crystal	space group	experiment	theory	enthalpy of formation [eV per atom]
Rh3Sn	Pm-3m	-	r2SCAN	-0.24
NaTlIn2Se4	P-6m2	-	r2SCAN+rVV10	-0.82
CaIn2Te4	I422	-	r2SCAN	-0.80
3R-NbSe2	-	-	vdW-DF-cx	-0.88
Pb2Bi4Sb2Te11	R-3m	-	r2SCAN	-0.28
L21 LaCu2In	-	-	r2SCAN	-0.29
TaON	R-3m	-	r2SCAN	-1.88
Ac2CuGa	Fm-3m	-	r2SCAN	-0.30
NaHgSb	P4/nmm	-	r2SCAN	-0.27
witherite (BaCO3)	Pnma	formation enthalpy -1216 kJ/mol (298 K)	PBE0	-2.38
Sr3Bi2Fe2O9	Aem2	-	r2SCAN+U	-2.19
BaTaS3	P6_3/mmc	-	r2SCAN+rVV10	-1.78
Co3Fe3O8	R-3m	-	r2SCAN	-1.46
MoRe3O8	P1	-	r2SCAN	-1.70
TlAuCl2	I4/mcm	-	r2SCAN+rVV10	-0.76
IrSi3As3	Cm	-	r2SCAN+rVV10	-0.35